Calculated properties

We ran DFT (r2SCAN) on Sc4Hf3ZrN8 (R-3m) and found that its average Sc Bader charge is 1.78 e, its average Hf Bader charge is 2.16 e, its average Zr Bader charge is 2.06 e and its average N Bader charge is -1.96 e.
When orthorhombic CaLa2Pd (Pnma, orthorhombic) is calculated with DFT (r2SCAN), the average Ca Bader charge is 1.20 e, the average La Bader charge is 0.43 e and the average Pd Bader charge is -2.07 e.
When monoclinic NiMnSc2O6 (P2_1/c, monoclinic) is calculated with r²SCAN+U, the average Ni Bader charge is 1.33 e, the average Mn Bader charge is 1.99 e, the average Sc Bader charge is 2.11 e and the average O Bader charge is -1.26 e.
We ran DFT (r2SCAN) on Cu(O2)F (Pmn21) and found that its average Cu Bader charge is 1.32 e, its average O Bader charge is -0.30 e and its average F Bader charge is -0.72 e.